First-principles data

formula	space group	system	method	result
SnGe	R-3m	(0001) surface, 7.1 Å film, hydrogen-capped	DFT (PBEsol)	slab thickness between the outermost non-H nuclei 4.124 angstrom; smallest separation between two non-hydrogen atoms 2.447 angstrom
ScSb3Se2Te4	Pm	-	PBE+D3(BJ)	average layer-to-layer distance 9.779 angstrom